Computed values

Calculations on CsOsF6 (R-3m) with r2SCANh yield a magnetic moment of 0.38 μB per atom.
Calculations on Nd2O2S (P-3m1) with PBEsol+SOC yield a magnetic moment of 1.18 μB per atom.
With DFT (PBEsol), we obtain for CoIr$_{3}$Ni$_{3}$Ru$_{5}$ (Imm2, orthorhombic) a magnetic moment of 0.15 μB per atom.
Calculations on Li9MgCo2O3 (P-3m1) with vdW-DF2 yield a magnetic moment of 0.20 μB per atom.
With DFT (r2SCAN), we obtain for a (100) film of Co3Ga (about 7 Å thick, with In for the outermost Ga) a magnetic moment of 1.30 μB per atom.
With DFT (r2SCAN), we obtain for the (010) surface of NaNiO2 (P21/c) (6.0 Å film) a magnetic moment of 0.25 μB per atom.
Calculations on the GdLa$_{2}$O$_{3}$(10$\bar{1}$0) surface (P$\bar{3}$m1, trigonal) (film 12.2 angstroms in thickness) with DFT (r2SCAN) yield a magnetic moment of 1.20 μB per atom.
Calculations on a (001) surface slab of CoNi$_{2}$ (roughly 10 Å in thickness, outermost Ni sites occupied by Ru) with hybrid DFT (HSE06) yield a magnetic moment of 1.39 μB per atom.
With hybrid DFT (HSE06), we obtain for the O$_{6}$Ti$_{2}$W(10$\bar{1}$0) surface (P$\bar{3}$1m, trigonal) (film 12.9 angstroms in thickness) a magnetic moment of 0.22 μB per atom.
Calculations on Fe$_{4}$Ni$_{5}$Pd (Pmmm, orthorhombic) with hybrid DFT (HSE06) (remark: doubtful: it relaxed to a cell whose proportions differ from the given one's by over 8%) yield a magnetic moment of 1.71 μB per atom.
With hybrid DFT (HSE06), we obtain for CrCuTe$_{8}$Ti$_{3}$ (R3m, rhombohedral) a magnetic moment of 0.23 μB per atom.
Calculations on the (110) surface of MnRu2As (Fm-3m) (8.4 Å film) with DFT (PBEsol) yield a magnetic moment of 0.80 μB per atom.
Calculations on an ultrathin sheet of Br$_{6}$CoMg$_{2}$ (P$\bar{3}$1m, trigonal) (2 monolayers) with HSEsol yield a magnetic moment of 0.33 μB per atom.
With DFT (PBEsol), we obtain for a (11-20) film of BaSrCuGe (about 9 Å thick (on the ordered crystal's own axes), with La for the outermost Ba) a magnetic moment of 0.06 μB per atom.
Calculations on a (001) surface slab of Co$_{3}$Fe$_{4}$ (~10 Å slab cut parallel to the {100} planes of the cubic parent structure) with hybrid DFT (HSE06) yield a magnetic moment of 2.69 μB per atom.
With PBEsol+SOC, we obtain for L21 AlCo$_{2}$Ti a magnetic moment of 0.24 μB per atom. Measurements on it find a saturation moment per atom of 0.177 μB (at 4.2 or 5 K).
Calculations on the CrCuO$_{3}$SSr$_{2}$(100) surface (P4/nmm, tetragonal) (film 5.8 angstroms in thickness) with DFT (PBEsol) yield a magnetic moment of 0.38 μB per atom.
With optPBE-vdW, we obtain for the CuNpOP(100) surface (P4/nmm, tetragonal) (film 5.6 angstroms in thickness) a magnetic moment of 0.79 μB per atom.
Calculations on Cu2NiGeS4 (Fmm2) with WC (remark: doubtful) yield a magnetic moment of 0.04 μB per atom.
Calculations on Ni$_{5}$Pt$_{2}$ (I4/mmm, tetragonal) with DFT-LDA yield a magnetic moment of 0.52 μB per atom.
Calculations on TiZrSeO5 (Pm) with vdW-DF-C09 yield a magnetic moment of 0.00 μB per atom.
With HISS, we obtain for the B$_{2}$CoFe$_{2}$Pt(110) surface (Fmm2, orthorhombic) (film 7.4 angstroms in thickness) (remark: doubtful: the run may have ended in a false, metastable or unconverged electronic or spin state) a magnetic moment of 1.22 μB per atom.
With DFT (PBEsol), we obtain for MnPdPt3Zn3 (Pmmm) a magnetic moment of 0.56 μB per atom.
Calculations on AsGdOZn (P4/nmm, tetragonal) with N12 yield a magnetic moment of 1.75 μB per atom.
Calculations on the Co$_{4}$Pt$_{3}$Rh(010) surface (C2/m, monoclinic) (film 4.0 angstroms in thickness) with WC yield a magnetic moment of 1.25 μB per atom.
Calculations on the (010) surface of SrCoTeO5 (C2/c) (9.4 Å film) with DFT (PBEsol) yield a magnetic moment of 0.38 μB per atom.
With hybrid DFT (HSE06), we obtain for Co$_{2}$NdP$_{2}$ (I4/mmm, tetragonal) a magnetic moment of 1.04 μB per atom.
With DFT-LDA, we obtain for the delafossite CoO$_{2}$Pd(11$\bar{2}$0) surface (film 7.0 angstroms in thickness) a magnetic moment of 0.17 μB per atom.
With HSE12s, we obtain for the C$_{3}$FeLa$_{3}$(001) surface (Cmcm, orthorhombic) (film 13.6 angstroms in thickness) a magnetic moment of 0.30 μB per atom.
With hybrid DFT (HSE06), we obtain for CeNbO4 (C2/c) a magnetic moment of 0.17 μB per atom.
With DFT (PBEsol), we obtain for CoCuNi$_{3}$Pt$_{3}$ (C2, monoclinic) (remark: doubtful: it relaxed to a cell whose proportions differ from the given one's by over 8%) a magnetic moment of 0.57 μB per atom.
Calculations on Fe$_{2}$Pd$_{5}$ (C2/c, monoclinic) with DFT (PBEsol) yield a magnetic moment of 1.13 μB per atom.